Simulation summary

r2SCAN+rVV10 gives non-crystalline Si68N8O10H14 (at.%, ρ = 2.371 g/cm³) (remark: a learned potential made the glass; this method failed its lab check; its conductivities tend to be low) a thermal conductivity (Allen-Feldman, 100 K) of 0.381 W/(m·K), a thermal conductivity (Allen-Feldman, 150 K) of 0.500 W/(m·K), a thermal conductivity (Allen-Feldman, 200 K) of 0.571 W/(m·K), a thermal conductivity (Allen-Feldman, 250 K) of 0.614 W/(m·K), a thermal conductivity (Allen-Feldman, 400 K) of 0.673 W/(m·K) and a thermal conductivity (Allen-Feldman, 500 K) of 0.690 W/(m·K).

r2SCAN+rVV10 predicts that non-crystalline Si22B56O8H14 (at.%, ρ = 1.694 g/cm³) (remark: a learned potential made the glass; this method failed its lab check; its conductivities tend to be low) has a thermal conductivity (Allen-Feldman, 100 K) of 0.260 W/(m·K), a thermal conductivity (Allen-Feldman, 150 K) of 0.361 W/(m·K), a thermal conductivity (Allen-Feldman, 200 K) of 0.428 W/(m·K), a thermal conductivity (Allen-Feldman, 250 K) of 0.473 W/(m·K), a thermal conductivity (Allen-Feldman, 400 K) of 0.543 W/(m·K) and a thermal conductivity (Allen-Feldman, 500 K) of 0.565 W/(m·K).

r2SCAN+rVV10 predicts that amorphous Sb28Se72 (remark: a learned potential made the glass; this method failed its lab check; its conductivities tend to be low) has a thermal conductivity (Allen-Feldman, 100 K) of 0.142 W/(m·K), a thermal conductivity (Allen-Feldman, 150 K) of 0.150 W/(m·K), a thermal conductivity (Allen-Feldman, 200 K) of 0.153 W/(m·K), a thermal conductivity (Allen-Feldman, 250 K) of 0.154 W/(m·K), a thermal conductivity (Allen-Feldman, 400 K) of 0.156 W/(m·K) and a thermal conductivity (Allen-Feldman, 500 K) of 0.157 W/(m·K).

r2SCAN+rVV10 gives non-crystalline (ZrO2)0.405(Al2O3)0.156(TiO2)0.243(SiO2)0.197 (remark: a learned potential made the glass; this method failed its lab check; its conductivities tend to be low) a thermal conductivity (Allen-Feldman, 100 K) of 0.459 W/(m·K), a thermal conductivity (Allen-Feldman, 150 K) of 0.668 W/(m·K), a thermal conductivity (Allen-Feldman, 200 K) of 0.820 W/(m·K), a thermal conductivity (Allen-Feldman, 250 K) of 0.930 W/(m·K), a thermal conductivity (Allen-Feldman, 400 K) of 1.12 W/(m·K) and a thermal conductivity (Allen-Feldman, 500 K) of 1.18 W/(m·K).

r2SCAN+rVV10 gives non-crystalline SiO2–Al2O3 (88.9 mol% SiO2, 11.1 mol% Al2O3) (remark: a learned potential made the glass; this method failed its lab check; its conductivities tend to be low) a thermal conductivity (Allen-Feldman, 600 K) of 1.15 W/(m·K).

r2SCAN+rVV10 predicts that non-crystalline Sb7Te79S14 (at.%) (remark: a learned potential made the glass; this method failed its lab check; its conductivities tend to be low) has a thermal conductivity (Allen-Feldman, 100 K) of 0.139 W/(m·K), a thermal conductivity (Allen-Feldman, 150 K) of 0.144 W/(m·K), a thermal conductivity (Allen-Feldman, 200 K) of 0.145 W/(m·K), a thermal conductivity (Allen-Feldman, 250 K) of 0.146 W/(m·K), a thermal conductivity (Allen-Feldman, 400 K) of 0.147 W/(m·K) and a thermal conductivity (Allen-Feldman, 500 K) of 0.148 W/(m·K).

r2SCAN+rVV10 gives non-crystalline (HfO2)0.608(SiO2)0.287(Al2O3)0.105 (remark: a learned potential made the glass; this method failed its lab check; its conductivities tend to be low) a thermal conductivity (Allen-Feldman, 600 K) of 0.857 W/(m·K).

r2SCAN+rVV10 gives non-crystalline In2O3–GeO2 (73.9 mol% In2O3, 26.1 mol% GeO2) (remark: a learned potential made the glass; this method failed its lab check; its conductivities tend to be low) a thermal conductivity (Allen-Feldman, 100 K) of 0.425 W/(m·K), a thermal conductivity (Allen-Feldman, 150 K) of 0.553 W/(m·K), a thermal conductivity (Allen-Feldman, 200 K) of 0.640 W/(m·K), a thermal conductivity (Allen-Feldman, 250 K) of 0.700 W/(m·K), a thermal conductivity (Allen-Feldman, 400 K) of 0.788 W/(m·K) and a thermal conductivity (Allen-Feldman, 500 K) of 0.814 W/(m·K).